Compound & Space group & Case & Functional & Remark & Effective mass of electrons [m_0] \\
\hline
Hf3 S4 Se2 & #157 & - & LDA (VWN) & - & 0.52 \\
Ga2 In2 Se3 Te1 & #6 & - & r2SCAN+D3(BJ)-ATM & - & 0.13 \\
Ge1 O4 Si1 & #47 & - & LAK & - & 0.38 \\
Bi2 Cu2 Hf1 O4 S1 Se1 & #63 & - & DFT (r2SCAN) & - & 0.25 \\
Mo3 S2 Se8 W2 & #8 & 2D slab, layer number N = 1 & r2SCAN+D3(BJ) & - & 0.46 \\
I5 In4 Tl1 & #71 & - & WC & doubtful & 0.29 \\
H1 Mg1 Ra1 Sb1 & #156 & - & hybrid DFT (HSE06) & - & 0.26 \\
Sb2OS2 & Cmc21 & - & DFT (r2SCAN) & - & 0.28 \\
Co1 Cu1 H6 K2 & #164 & - & DFT (LDA) & - & 0.79 \\
O5 Ta2 & #12 & - & GLLB-SC & - & 0.93 \\
In2 S3 Si1 & #2 & 2D slab, layer number N = 1 & DFT (LDA) & - & 0.78 \\
Bi1 In1 Sb2 Se6 & #8 & - & rVV10 & - & 0.23 \\